AlCl3 adsorbed on fluorinated bixbyite In2O3(111), with 10.1 F per nm², coverage 0.56 per nm², intact; RPBE-D3//r2SCAN+rVV10 (remark: not checked against measurements; one of several forms of this termination; a bond of the surface opens); adsorption energy relative to ½ Al2Cl6: -1.60 eV
isolated He atom on unsupported monolayer MoS2 (1H phase) with one upper-surface S vacancy; HSE06-D3(BJ) on r2SCAN+rVV10 geometries (remark: r2SCAN+rVV10 missed its lab check on the few such cases measured); adsorption energy (in its physisorption well on the upper side, negative if bound): -0.037 eV